DFT results

When the second transition state in the aqueous acid hydrolysis of the Si-O bond of Si(OSiH3)F2-OSiH3 (a cluster model of SiO2) by H3O⁺ (4 further explicit waters, etchant at 1 mol/L, associative path; at this point: 2 H transfers) is calculated with B3LYP-D4/C-PCM, the length of the Si–O bond to the leaving group is 1.812 Å and the absolute value of the imaginary frequency is 428 cm^-1.